Simulation summary

NaBaCa intermetallic (space group P4/nmm) was studied in r2SCAN+rVV10, where its net magnetic moment μ equals 0.00 μ_B/atom.

Within r2SCAN, AsIn₄Te₃ (space group I4/mmm) is found to have a net magnetic moment μ of 0.00 μ_B/atom.

Within PBEsol, HfTi2C3 (space group Immm) is found to have a net magnetic moment μ of 0.00 μ_B/atom.

Within r2SCAN, LaRhIn intermetallic (space group P6̄2m) is found to have a net magnetic moment μ of 0.00 μ_B/atom.

Sc₃ZrO (scandium zirconium oxide) (space group P4/mmm) was studied in r2SCAN, where its net magnetic moment μ equals 0.00 μ_B/atom.

ZrCuSi₂ (zirconium copper silicide) (space group P4/nmm) was studied in r2SCAN, where its net magnetic moment μ equals 0.00 μ_B/atom.

HfAl₄C₄ (hafnium aluminum carbide) (space group P3̄m1) was studied in LDA, where its net magnetic moment μ equals 0.00 μ_B/atom.

Within r2SCAN+rVV10, TiNb2C (space group Cmmm) is found to have a net magnetic moment μ of 0.00 μ_B/atom.

Within r2SCAN, Zn₃GaO₄ (zinc gallium oxide) (space group I4̄2m) is found to have a net magnetic moment μ of 0.00 μ_B/atom.

Within r2SCAN, SrAuGa6 (space group P4/mmm) is found to have a net magnetic moment μ of 0.00 μ_B/atom.

Ba₈RuNb₇O₂₈ (barium ruthenium niobium oxide) (space group P1) was studied in r2SCAN (remark: the magnetic order is undecided), where its net magnetic moment μ equals 0.02 μ_B/atom.

Within r2SCAN, half-Heusler HoPtSb (remark: 4f moments left out) is found to have a net magnetic moment μ of 0.00 μ_B/atom.

Pb₁₅BiTe₁₆ (lead bismuth telluride) (space group Im3̄m) was studied in HSEsol, where its net magnetic moment μ equals 0.00 μ_B/atom.

TcCd8Zn7Si16P32 (space group C2) was studied in r2SCAN, where its net magnetic moment μ equals 0.00 μ_B/atom.

Bi₂Ge₂Se₅ (space group P3̄m1) was studied in vdW-DF-cx, where its net magnetic moment μ equals 0.00 μ_B/atom.

Ti3InO (space group Pm-3m) was studied in r2SCAN (remark: the magnetic order is undecided), where its net magnetic moment μ equals 0.62 μ_B/atom.